| formula | case | method | remark | adsorption energy of the intact molecule, negative when bound [eV] |
|---|---|---|---|---|
| amorphous SiO2 with 4.1 OH/nm² | MoCl5 adsorbed on a full inhibitor layer of CF3COOH (bound by CF3COOH + OH* → C2O2F3* + H2O; 3.4 per nm²), less one molecule per cell,, lateral cell area: 1.45 nm² | HSE06-D3(BJ)//r²SCAN+rVV10 | not checked against measurements; one patch of a glass that a learned potential made; the slab has a lower form | -0.78 |
| NH2/NH-terminated amorphous Si3N4 (4.3 NH2/nm², 4.3 NH/nm²) | tricarbonyl(trimethylenemethane)ruthenium adsorbed on a full inhibitor layer of benzotriazole (bound by benzotriazole + NH2* → C6H4N3* + NH3; 3.4 per nm²), less one molecule per cell,, lateral cell area: 1.16 nm² | r²SCAN+rVV10 | not checked against measurements; one patch of a glass that a learned potential made; the slab has a lower form | -0.74 |